Computed values

HSE06 run on RbLiH₂Cl₄ in I222, No. 23 finished: calculated band gap = 6.62 eV
r2SCAN run on hafnium tantalum vanadium germanide (HfTaV₂Ge₂) in P4mm, No. 99, Va_Hf⁰, 24-atom cell finished: density of states within about 0.4 eV of the Fermi level = 0.502 states/eV per atom